When an In atom (neighbours O at 2.10, 2.11, 2.17, 2.18, 2.23 and 2.64 Å; nearest metal In at 3.24 Å; 3.74 Å from the defect) at an O vacancy holding one H (charge 0; as H on metal; the missing O was bonded to 1 In and 2 Ga; nearest metals Ga at 1.8 Å, Ga at 2.0 Å, In at 2.1 Å, Ga at 3.6 Å and Ga at 3.6 Å) in a-InGaO (In:Ga = 1:5) is calculated with LAK on r2SCAN geometries (remark: not checked against measurements; a learned potential made the glass; it may ionize in a larger cell; the isotropic part lacks core polarization; this form is never the stable one in HSE06), the isotropic ¹¹⁵In HFCC is 101 MHz, the ¹¹⁵In hyperfine interaction along the principal axis of weakest coupling is 99.0 MHz, the intermediate-magnitude principal value of the ¹¹⁵In hyperfine tensor is 99.0 MHz and the ¹¹⁵In hyperfine coupling tensor principal component (largest in magnitude) is 105 MHz.

When an In atom (neighbours O at 2.09, 2.09, 2.14, 2.16 and 2.52 Å; nearest metal Ga at 3.12 Å; 2.36 Å from the defect) at an O vacancy holding one H (charge 0; as H on metal; the missing O was bonded to 2 In and 1 Ga; nearest metals Ga at 1.8 Å, In at 2.2 Å, In at 2.4 Å, Ga at 3.3 Å and Zn at 3.3 Å) in InGaZnO₄ (amorphous, low density, 4.75 g/cm³) is calculated with LAK on r2SCAN geometries (remark: not checked against measurements; a learned potential made the glass; it may ionize in a larger cell; the isotropic part lacks core polarization; this form is never the stable one in HSE06), the isotropic ¹¹⁵In HFCC is 690 MHz, the ¹¹⁵In hyperfine interaction along the principal axis of weakest coupling is 677 MHz, the intermediate-magnitude principal value of the ¹¹⁵In hyperfine tensor is 679 MHz and the ¹¹⁵In hyperfine coupling tensor principal component (largest in magnitude) is 713 MHz.

When an In atom (neighbours O at 2.04, 2.13, 2.15, 2.19 and 2.23 Å; H at 2.19 Å; nearest metal In at 3.06 Å; 2.19 Å from the defect) at interstitial H (charge 0; as H on metal; nearest metals Zn at 1.7 Å, In at 2.2 Å, Zn at 2.4 Å, Zn at 2.6 Å and Zn at 3.2 Å) in amorphous In-Ga-Zn-O (In:Ga:Zn = 1:1:2) is calculated with r2SCAN meta-GGA (remark: a learned potential made the glass; the structure isn't a minimum in HSE06; this method's Ga and In couplings were 30 to 70% too small in two measured radicals; the isotropic part lacks core polarization; this form is never the stable one in HSE06), the isotropic ¹¹⁵In HFCC is -156 MHz, the ¹¹⁵In hyperfine interaction along the principal axis of weakest coupling is -142 MHz, the intermediate-magnitude principal value of the ¹¹⁵In hyperfine tensor is -162 MHz and the ¹¹⁵In hyperfine coupling tensor principal component (largest in magnitude) is -163 MHz.

When an In atom (neighbours O at 2.15, 2.19, 2.21, 2.22, 2.36 and 2.40 Å; nearest metal In at 3.22 Å; 3.24 Å from the defect) at interstitial H (charge 0; as H on metal; nearest metals Zn at 1.7 Å, Zn at 1.9 Å, Zn at 2.5 Å, Zn at 3.1 Å and Zn at 3.1 Å) in a-InZnO (In:Zn = 1:1) is calculated with HSE06 on r2SCAN geometries (remark: a learned potential made the glass; the structure isn't a minimum in HSE06; this method's Ga and In couplings were 30 to 70% too small in two measured radicals; the isotropic part lacks core polarization; this form is never the stable one in HSE06), the isotropic ¹¹⁵In HFCC is -26.9 MHz, the ¹¹⁵In hyperfine interaction along the principal axis of weakest coupling is -26.3 MHz, the intermediate-magnitude principal value of the ¹¹⁵In hyperfine tensor is -26.7 MHz and the ¹¹⁵In hyperfine coupling tensor principal component (largest in magnitude) is -27.6 MHz.

When an In atom (neighbours O at 2.05, 2.06, 2.11, 2.23 and 2.63 Å; nearest metal In at 3.30 Å; 7.67 Å from the defect) at an O vacancy holding one H (charge 0; as H on metal; the missing O was bonded to 3 In and 1 Zn; nearest metals In at 2.0 Å, In at 2.1 Å, Zn at 2.4 Å, Zn at 3.2 Å and Zn at 3.2 Å) in amorphous In-Ga-Zn-O (In:Ga:Zn = 2:1:3) is calculated with r2SCAN meta-GGA (remark: not checked against measurements; a learned potential made the glass; it may ionize in a larger cell; this method's Ga and In couplings were 30 to 70% too small in two measured radicals; the isotropic part lacks core polarization; this form is never the stable one in HSE06), the isotropic ¹¹⁵In HFCC is 99.0 MHz, the ¹¹⁵In hyperfine interaction along the principal axis of weakest coupling is 98.0 MHz, the intermediate-magnitude principal value of the ¹¹⁵In hyperfine tensor is 98.0 MHz and the ¹¹⁵In hyperfine coupling tensor principal component (largest in magnitude) is 101 MHz.

When an In atom (neighbours O at 2.09, 2.11, 2.12, 2.13 and 2.21 Å; nearest metal Zn at 2.98 Å; 3.13 Å from the defect) at interstitial H (charge 0; as H on metal; nearest metals Zn at 1.8 Å, Zn at 1.8 Å, Ga at 3.1 Å, In at 3.1 Å and Zn at 3.2 Å) in amorphous In-Ga-Zn oxide (In:Ga:Zn = 1:1:4) is calculated with LAK on r2SCAN geometries (remark: a learned potential made the glass; the structure isn't a minimum in HSE06; the isotropic part lacks core polarization; this form is never the stable one in HSE06), the isotropic ¹¹⁵In HFCC is -63.7 MHz, the ¹¹⁵In hyperfine interaction along the principal axis of weakest coupling is -61.9 MHz, the intermediate-magnitude principal value of the ¹¹⁵In hyperfine tensor is -62.6 MHz and the ¹¹⁵In hyperfine coupling tensor principal component (largest in magnitude) is -66.6 MHz.

We ran LAK on r2SCAN geometries on an In atom (neighbours O at 2.07, 2.12, 2.15, 2.16 and 2.26 Å; nearest metal Zn at 3.14 Å; 6.0 Å from the defect) at an O vacancy holding one H (charge 0; as H on metal; the missing O was bonded to 1 In, 2 Ga and 1 Zn; nearest metals Ga at 1.8 Å, Zn at 2.1 Å, In at 2.3 Å, Ga at 2.5 Å and Ga at 3.5 Å) in amorphous In-Ga-Zn-O (In:Ga:Zn = 1:4:1) (remark: not checked against measurements; a learned potential made the glass; it may ionize in a larger cell; the isotropic part lacks core polarization; this form is never the stable one in HSE06) and found that its isotropic ¹¹⁵In HFCC is 80.0 MHz, its ¹¹⁵In hyperfine interaction along the principal axis of weakest coupling is 80.0 MHz, its intermediate-magnitude principal value of the ¹¹⁵In hyperfine tensor is 80.0 MHz and its ¹¹⁵In hyperfine coupling tensor principal component (largest in magnitude) is 80.0 MHz.

When an In atom (neighbours O at 2.16, 2.18, 2.19, 2.21, 2.29 and 2.36 Å; nearest metal In at 3.32 Å; 5.32 Å from the defect) at an O vacancy (charge +1; the missing O was bonded to 1 In and 2 Zn; nearest metals In at 2.0 Å, Zn at 2.1 Å, Zn at 2.2 Å, In at 3.3 Å and Ga at 3.5 Å) in amorphous In-Ga-Zn-O (In:Ga:Zn = 3:1:2) is calculated with HSE06 on r2SCAN geometries (remark: not checked against measurements; a learned potential made the glass; this method's Ga and In couplings were 30 to 70% too small in two measured radicals; the isotropic part lacks core polarization; this form is never the stable one in HSE06), the isotropic ¹¹⁵In HFCC is 43.5 MHz, the ¹¹⁵In hyperfine interaction along the principal axis of weakest coupling is 42.7 MHz, the intermediate-magnitude principal value of the ¹¹⁵In hyperfine tensor is 42.9 MHz and the ¹¹⁵In hyperfine coupling tensor principal component (largest in magnitude) is 44.9 MHz.

We ran LAK on r2SCAN geometries on an In atom (neighbours O at 2.11, 2.12, 2.13 and 2.15 Å; nearest metal In at 3.32 Å; 2.16 Å from the defect) with the most spin in its sphere at an O vacancy (charge +1; the missing O was bonded to 4 In; nearest metals In at 2.2 Å, In at 2.3 Å, In at 2.4 Å and In at 2.7 Å) in amorphous In-Ga-Zn-O (In:Ga:Zn = 10:1:1) (remark: not checked against measurements; a learned potential made the glass; it may ionize in a larger cell; the isotropic part lacks core polarization; this form is never the stable one in HSE06) and found that its isotropic ¹¹⁵In HFCC is 2189 MHz, its ¹¹⁵In hyperfine interaction along the principal axis of weakest coupling is 2128 MHz, its intermediate-magnitude principal value of the ¹¹⁵In hyperfine tensor is 2132 MHz and its ¹¹⁵In hyperfine coupling tensor principal component (largest in magnitude) is 2306 MHz.

When an In atom (neighbours O at 2.09, 2.10, 2.22, 2.42 and 2.47 Å; nearest metal Zn at 3.14 Å; 2.26 Å from the defect) with the most spin in its sphere at an O vacancy (charge +1; the missing O was bonded to 1 In, 1 Ga and 1 Zn; nearest metals In at 2.3 Å, Zn at 2.3 Å, Ga at 2.6 Å, Zn at 3.2 Å and Ga at 3.6 Å) in amorphous In-Ga-Zn-O (In:Ga:Zn = 1:3:2) is calculated with HSE06 on r2SCAN geometries (remark: not checked against measurements; a learned potential made the glass; it may ionize in a larger cell; this method's Ga and In couplings were 30 to 70% too small in two measured radicals; the isotropic part lacks core polarization; this form is never the stable one in HSE06), the isotropic ¹¹⁵In HFCC is 2573 MHz, the ¹¹⁵In hyperfine interaction along the principal axis of weakest coupling is 2511 MHz, the intermediate-magnitude principal value of the ¹¹⁵In hyperfine tensor is 2514 MHz and the ¹¹⁵In hyperfine coupling tensor principal component (largest in magnitude) is 2695 MHz.

We ran HSE06 on r2SCAN geometries on an In atom (neighbours O at 2.09, 2.09, 2.10 and 2.19 Å; nearest metal Zn at 2.99 Å; 2.03 Å from the defect) with the most spin in its sphere at an O vacancy (charge +1; the missing O was bonded to 2 In and 2 Zn; nearest metals In at 2.0 Å, Zn at 2.1 Å, In at 2.2 Å, Zn at 2.9 Å and Zn at 3.5 Å) in a-InZnO (In:Zn = 1:2) (remark: not checked against measurements; a learned potential made the glass; it may ionize in a larger cell; this method's Ga and In couplings were 30 to 70% too small in two measured radicals; the isotropic part lacks core polarization; this form is never the stable one in HSE06) and found that its isotropic ¹¹⁵In HFCC is 1320 MHz, its ¹¹⁵In hyperfine interaction along the principal axis of weakest coupling is 1272 MHz, its intermediate-magnitude principal value of the ¹¹⁵In hyperfine tensor is 1273 MHz and its ¹¹⁵In hyperfine coupling tensor principal component (largest in magnitude) is 1416 MHz.

We ran HSE06 on r2SCAN geometries on an In atom (neighbours O at 2.06, 2.07, 2.09, 2.21 and 2.31 Å; nearest metal Zn at 2.92 Å; 5.73 Å from the defect) at an O vacancy holding one H (charge 0; as H on metal; the missing O was bonded to 1 In, 1 Ga and 1 Zn; nearest metals Ga at 1.8 Å, Zn at 1.9 Å, In at 2.7 Å, Zn at 3.0 Å and Zn at 3.3 Å) in amorphous In-Ga-Zn-O (In:Ga:Zn = 2:1:2) (remark: not checked against measurements; a learned potential made the glass; it may ionize in a larger cell; this method's Ga and In couplings were 30 to 70% too small in two measured radicals; the isotropic part lacks core polarization; this form is never the stable one in HSE06) and found that its isotropic ¹¹⁵In HFCC is 125 MHz, its ¹¹⁵In hyperfine interaction along the principal axis of weakest coupling is 121 MHz, its intermediate-magnitude principal value of the ¹¹⁵In hyperfine tensor is 122 MHz and its ¹¹⁵In hyperfine coupling tensor principal component (largest in magnitude) is 133 MHz.